Task: estimate the PBEsol on HSE06 geometries result for the Ga–Zr complex (Ga<sub>Al</sub>–Zr<sub>Al</sub>) in w-AlN (charge 0, spin 1/2, about Cs symmetry, nucleus: Al with 4 N at 1.85 to 1.90 Å, 3.21 Å from the atom with the most spin, mean of 2 alike) (remark: the isotropic part lacks core polarization).
Answer: ²⁷Al isotropic hyperfine coupling constant 19.4 MHz and ²⁷Al anisotropic hyperfine constant b (A∥ = a + 2b) 1.34 MHz